Calculated properties

hydroxylated monoclinic HfO2(001), with 7.6 bridging OH per nm², band of the rock of CH3 bonded to Si (the highest in wavenumber of 3 such; 3 modes per cell) at the reacting site after the step O-H* + SiMe3(NMe2) → O-SiMe3* + HNMe2, 1.1 nm² cell | DFT (PBEsol) (remark: such values missed their lab check in r2SCAN+rVV10; the product may have lower forms) | intensity-weighted average harmonic wavenumber 825 cm-1
reaction 1/2 [RuCl2(CO)3]2(g) + 1/3 B2H6(g) → Ru(s) + 2/3 BCl3(g) + 3 CO(g) + H2(g) | rev-vdW-DF2 (remark: this method missed its lab check, putting depositions too far uphill) | reaction energy from total electronic energies 2.24 eV | free energy change of the reaction at 200 °C, 1 bar of each gas -0.66 eV | free energy change of the reaction at 300 °C, 1 bar of each gas -1.19 eV | free energy change of the reaction at 400 °C, 1 bar of each gas -1.72 eV
amorphous Ga2O3 with one O atom replaced by F, for EF at the conduction band minimum and ½F2 and ½O2 reservoirs, at the oxygen site formerly bound to gallium at 1.85, 1.85 and 1.96 Å | HSE06 (relaxed in HSE06) (remark: a learned potential made the glass; not checked against measurements; one site in one model; the ion has left its site, so it's more like an interstitial near a neutral vacancy) | E_form, charge state -1 -0.51 eV
Si(NCO)4(g) dissociating to Si(NCO)3(g) and NCO(g) | ωB97M-V//ωB97X-D3(BJ) (remark: not checked against measurements) | BDE(0 K) 5.38 eV
Ru on the Ni site at the (110) twin boundary in MnP-type NiSi, GB solute coverage = 1.47 atoms nm⁻² | r2SCAN + Landauer transport (remark: this method missed its lab check on pure metals' clean boundaries; may not be converged) | RA_doped − RA_clean 0.26 fΩ m² | Sharvin-corrected specific resistance 1.43 fΩ m² | electron reflection coefficient R (mean) 46.4 % | Landauer–Büttiker conductance per unit area 0.3246 ×10¹⁵ S/m²
amorphous In-Ga-Zn oxide (In:Ga:Zn = 2:1:1), O atom (bonded to 2 In, 1 Ga and 1 Zn at 2.02 to 2.34 Å), defect-free, quenched sample 6 | r2SCAN with semicore states (remark: such values missed their lab check; a learned potential made the glass) | ¹⁷O quadrupolar coupling constant C_Q 2.49 MHz
amorphous SiO2 film surface with an areal OH density of 4.1/nm², reaction O-H* + SiPh(OMe)3 → O-SiPh(OMe)2* + MeOH (SiPh(OMe)3 = trimethoxy(phenyl)silane), 1.45 nm² surface unit cell, gas-phase pressure of 10 Pa | transition-state theory on HSE06-D3(BJ)//r2SCAN+rVV10 (remark: r2SCAN+rVV10 missed its lab check on sticking probabilities; one patch of a glass that a learned potential made; the slab has a lower form) | Arrhenius activation energy of the surface reaction starting from the adsorbed state at 250 °C 1.42 eV | base-10 logarithm of the unimolecular rate constant from the adsorbed state in s⁻¹ at 250 °C -2.8 | log10 of the backward rate constant (s⁻¹) at 250 °C -2.8 | decadic logarithm of the reaction probability per incident molecule at 250 °C -8.2
(2×1)-reconstructed Si(100) surface with each dimer atom capped by one H, C atom (in CHF2; bonded to H and 2 F, and to Si of the surface) of reacted CF2 (turned into CHF2 (with H from the slab, on Si)), surface coverage 0.85 nm⁻² | PBEsol ΔSCF on r2SCAN+rVV10 geometries (remark: other products may be lower) | BE(C 1s) relative to E_vac of the surface prior to adsorption (single-line experimental calibration) 292.95 eV
bare TiN(100) surface, reaction iPrOH → OiPr* + H* (by O-H scission, with the H going to the surface's N; iPrOH = isopropanol), supercell area of 1.16 nm² | r2SCAN+rVV10 (remark: its electronic state is in doubt) | d(H–N) of the new bond in the product 1.03 Å
gas-phase formation of Ta(CH3O)F4 and HF from TaF5 and CH3OH by protonolysis | transition-state theory with Eckart tunneling on ωB97M-V//ωB97X-D3(BJ) (remark: this method missed its lab check on rates; overstated, as the saddle lies below the reactants) | log10 of the per-collision reaction probability at 100 °C in the high-pressure limit -3.4 | log10 of the per-collision reaction probability at 200 °C in the high-pressure limit -3.7 | log10 of the per-collision reaction probability at 300 °C in the high-pressure limit -3.8 | log10 of the per-collision reaction probability at 400 °C in the high-pressure limit -3.9
gas-phase dissociation Zn(NHtBu)⁻ → Zn + NHtBu⁻ | ωB97M-V//ωB97X-D3(BJ) (remark: not checked against measurements) | ΔE_diss(0 K) 1.30 eV
amorphous Al2O3 with 7.2 F per nm², Cl atom (bonded to Si) of intact adsorbed SiH2Cl2, coverage 0.90 per nm² | r2SCAN on r2SCAN+rVV10 geometries (remark: one small patch, and a learned potential made the glass; the surface is metastable, as it has a lower form) | ground-state partial charge on Cl from Bader analysis -0.74 e | final-state Bader charge of Cl, including the core-hole charge 0.05 e | core-hole-induced increase in the adsorbate's Bader electron count (overestimates CT) 0.07
amorphous InGaZnO4 with a low mass density of 5.53 g cm⁻³, O atom (bonded to 1 In, 2 Ga and 1 Zn at 1.94 to 2.23 Å), quenched sample no. 2, free of defects | LAK on r2SCAN geometries (remark: such values missed their lab check; a learned potential made the glass) | ¹⁷O quadrupolar coupling constant C_Q -2.96 MHz
breaking of the Si-O bond in a cluster model of SiO2, Si(OH)3-OSiH3, on reaction with HF in the aqueous phase, 3 additional explicit water molecules, 1 M etchant, associative mechanism | DLPNO-CCSD(T)/CBS//B3LYP-D4 plus ωB97M-V/SMD solvation (remark: this method missed its lab check) | ΔG(separated reactants → reactant complex) at 25 °C 22.3 kJ/mol | Gibbs activation energy ΔG‡ of TS1 measured from the separate reactants (2 H transfers with formation of the Si-F bond, 25 °C) 66.8 kJ/mol | ΔG for forming the first intermediate, an adduct, from the separate reactants at 25 °C 42.7 kJ/mol | Gibbs energy ΔG of the 2nd intermediate (addition complex) relative to the infinitely separated reactants at 25 °C 45.6 kJ/mol | G_rel of the product complex (25 °C, reference: infinitely separated reactants) 10.1 kJ/mol
*SiClF3 → *SiF3 + *Cl on Mo5Si3(110) (Si-terminated) | harmonic transition-state theory on RPBE//rev-vdW-DF2 | lg(k_rev/s⁻¹) at 300 °C, site-normalised, unit coverages -1.4 | log10 of the probability of reaction per surface impingement from the gas at 300 °C -12.3
single Cu adatom on W(110) with 0.25 ML Pt substituted into the top layer | r2SCAN+rVV10 (remark: the added element's arrangement is assumed) | nearest-neighbor W distance at the lowest-energy site 2.47 Å | had at the global-minimum site (zero at the clean surface's outermost atom) 1.75 Å | Bader charge in the ground-state adsorption site -0.11 e | adatom local spin magnetic moment, magnitude, by Hirshfeld analysis at the energetically most favorable site 0.00 μB
AlN, (Va_N–H_i) defect complex, charge 0, atom: N with 4 Al at 1.89 to 1.92 Å, 3.0 Å from the defect | r2SCAN ΔSCF (remark: such values missed their lab check) | ΔEB(N 1s) relative to the perfect crystal 0.03 eV | initial-state term of ΔEB(N 1s) (defective minus perfect crystal) 0.20 eV | screening contribution to the N 1s binding-energy shift with respect to the pristine crystal -0.17 eV
monoclinic HfO2(001) slab supported on non-crystalline SiO2, O vacancy with added 2 H (charge -2; 1.2 Å into the monoclinic HfO2 from the interface; nearest its centre are H at 0.9 Å, H at 1.2 Å and Hf at 1.7 Å) in a stack | PBEsol on HSE06 geometries (remark: atoms' shifts narrowly missed their lab check; one small model of the interface) | defect-induced chemical shift of the oxygen 1s binding energy (initial state, one atom, lower-valued of 2 environments at 3.6 Å from the defect centre) -0.82 eV | defect-induced O 1s core-level binding energy shift (initial-state approximation, single atom at 3.6 Å from the defect centre, higher-valued of 2 groups there) -0.52 eV | initial-state O 1s XPS shift produced by the defect at a single atomic site 3.7 Å from its center -0.50 eV | initial-state Hf 4f XPS shift produced by the defect at a single atomic site 3.8 Å from its center -0.62 eV | initial-state Hf 4f XPS shift produced by the defect at a single atomic site 3.9 Å from its center -0.43 eV | defect-induced chemical shift of the oxygen 1s binding energy (initial state, one atom, lower-valued of 2 environments at 3.9 Å from the defect centre) -0.78 eV
gas-phase dissociative ionization e⁻ + TaCl3(NMe2) → TaCl2(NMe2) + Cl⁺ + 2 e⁻ | ωB97M-V//ωB97X-D3(BJ) (remark: not checked against measurements; a ground state's spin is unsure; spin-contaminated) | thermochemical threshold Eth(0 K) 17.54 eV
mixed H/I-terminated Ge(111), made from the one-H-per-top-Ge-atom surface by replacing 7.2 H per nm² with I, reaction H(surface) + HI(g) → I(surface) + H2(g), cell area 1.25 nm² | RPA@PBEsol//r2SCAN+rVV10 (remark: r2SCAN+rVV10 missed its lab check on metals) | mean energy of reaction for building up this coverage from zero -0.88 eV
the transition state of the gas-phase addition MoO2F2 + H2 → Mo(OH)2F2, singlet path | ωB97X-D3(BJ) | imag. freq. (abs. value) 1921 cm-1 | Mo–H distance for the extra bond between the two reactants 2.40 Å | Mo-H Mayer bond order (extra bond between the reactants) 0.18 | Hirshfeld partial charge summed over the first reactant's atoms -0.10 e
Cu3Au-type Ir3Sc | r2SCAN with spin–orbit coupling (remark: not checked against measurements) | spin-summed Fermi surface area 43.8 Å⁻² | average Fermi velocity 4.40 ×10⁵ m/s | N(EF) 1.17 states/(eV atom)
gas-phase ion-pair formation e⁻ + MoCp(OH) → MoCp⁺ + OH⁻ + e⁻ | ωB97M-V//ωB97X-D3(BJ) (remark: not checked against measurements) | thermochemical threshold Eth(0 K) 9.38 eV
cubic Sc2O3, As_Sc center, Wyckoff 8a site, 6-fold coordinated by O, mean neighbour distance 2.12 Å | r2SCAN with HSE06 band edges (remark: the host's gap may be too narrow) | (2+/0) CTL above the VBM 2.93 eV | (2+/0) CTL below the CBM 2.77 eV
Pca2_1 Hf0.5Zr0.5O2 (111) slab in vacuum (5 cation layers), P ∥ c, alternating Hf/Zr planes, 1×2 cell, 1 OH⁻ (+ face) and 1 H⁺ (− face) adsorbed per 91 Å² | r2SCAN+rVV10 (remark: not checked against measurements) | mean metal–OH distance for OH bonded to 2 metal atoms at the negative polar face 2.20 Å | avg. Bader partial charge of OH (bound to 2 cations, negative polar surface) -0.71 e
third transition state in the aqueous cleavage of the Si-Si bond of SiH2F-SiH3 (a cluster model of silicon) by OH⁻, 3 further explicit waters, etchant at 1 mol/L, associative path; at this point: H transfer | B3LYP-D4/C-PCM | length of the Si–Si bond to the leaving group 4.112 Å | unsigned wavenumber of the imaginary mode 442 cm-1
the reaction COOH* → CO2* + H* on Co/Si-terminated CoSi2(110) | harmonic transition-state theory on RPBE//rev-vdW-DF2 | log10(k1/s⁻¹), forward step, T = 200 °C 3.7 | log10(k1/s⁻¹), forward step, T = 300 °C 5.3 | log10(k1/s⁻¹), forward step, T = 400 °C 6.5 | lg(k_rev/s⁻¹) at 300 °C, site-normalised, unit coverages 6.0
shorted MIM capacitor with a wurtzite Al0.67Sc0.33N(0001) dielectric and Pt(111) electrodes, 8 cation planes thick, ordered alloy with zigzag chains of the rarer cation, at +1% biaxial strain, fcc Pt strained to fit the film, abrupt single-domain model | PBEsol on r2SCAN+rVV10 geometries (remark: not checked against measurements) | internal electric field along the film normal (positive along the polarization) 1.1 MV/cm
β-Si3N4, (H_i–H_i) defect complex, charge -1, spin 1/2, about Cs symmetry, nucleus: Si with 4 N at 1.74 to 1.85 Å, with the most spin, mean of 2 alike | r2SCAN on HSE06 geometries (remark: this charge is never the stable one; the isotropic part lacks core polarization) | isotropic hyperfine interaction with the ²⁹Si nucleus -90.5 MHz | anisotropic ²⁹Si hyperfine constant b (A∥ = a + 2b) -24.2 MHz
dissociative (e,2e) reaction of gas-phase C6F12O leading to atomic F and rearranged CF3CFC(O)CF(CF3)2⁺, parent molecule: perfluoro(2-methyl-3-pentanone) | PBE0-D3(BJ)//ωB97X-D3(BJ) | thermochemical threshold Eth(0 K) 13.78 eV
H(ads) on Mo(110) with an existing NH coverage of 12.5 nm⁻², A = 1.12 nm² | rev-vdW-DF2 | q_Bader(ads) -0.42 e | change in work function due to adsorption -0.02 eV | wavenumber of the stiffest harmonic adsorbate mode 1242 cm-1
an isolated pair of neutral Li and Be atoms, lowest electronic state found, head-on collision, by centre-of-mass energy | scalar-relativistic Hartree-Fock (remark: not checked against measurements) | closest-approach distance at 1000 eV 0.105 Å